Computed values

compound & symmetry & case & theory & calculated minimum direct band gap [eV] \\
\hline
germanium ditelluride (GeTe2) & P4_12_12 & - & PBEsol0 & 2.362 \\
ordered Ba0.5Sr0.5TiSn2O6 & I4mm & under biaxial strain of +2% in the (001) plane, other dimensions fixed & evGW0@r²SCAN & 3.689 \\